Computed values

crystal & symmetry & functional & remark & RPBE adsorption energy of O relative to that of CO [eV] \\
\hline
Ca2Pd3Ag14 & R-3m & RPBE & +0.66 eV on another face & 1.89 \\